Calculated properties

Rb3Sr2PaS6 (C2/m) was studied in r²SCAN+rVV10, where its energy separation ΔE to the next valence band equals 0.07 eV.

Within r²SCAN+rVV10, C$_{18}$H$_{8}$B$_{2}$N$_{4}$S$_{4}$ (P-1) is found to have an energy separation ΔE to the next valence band of 0.04 eV.

the lanthanum silver sulfide La$_{2}$AgS$_{4}$ (P2$_{1}$/c) was studied in r2SCAN, where its energy separation ΔE to the next valence band equals 0.00 eV.

Within r²SCAN+rVV10, the sodium tin chloride Na$_{2}$Sn$_{3}$Cl$_{8}$ (C2/m) is found to have an energy separation ΔE to the next valence band of 0.27 eV.

TlNb2PS10 (Pc) was studied in r²SCAN+rVV10, where its energy separation ΔE to the next valence band equals 0.00 eV.

Cs$_{2}$NaInBi$_{2}$ intermetallic (Ibam) was studied in r²SCAN+rVV10, where its energy separation ΔE to the next valence band equals 0.06 eV.

Within r²SCAN+rVV10, Ba4PbSe5 (I4) is found to have an energy separation ΔE to the next valence band of 0.04 eV.

Li$_{2}$SrPH (Cmcm) was studied in r2SCAN, where its energy separation ΔE to the next valence band equals 0.00 eV.